First-principles data

r²SCAN+rVV10 predicts that an O atom (bonded to C, and to Si of the surface) of intact adsorbed butanal on dried a-SiO2 with strained, exposed Si atoms and 1.4 free OH groups per nm² (coverage 0.69 per nm²) (remark: one small patch, and a learned potential made the glass; the surface is metastable, as it has a lower form; at best metastable, as a reacted form is lower) has a bond length O-C of 1.24 Å, a bond length O-Si (to the surface) of 1.84 Å and a height above the adsorbate-free surface's top heavy atom of 0.2 Å.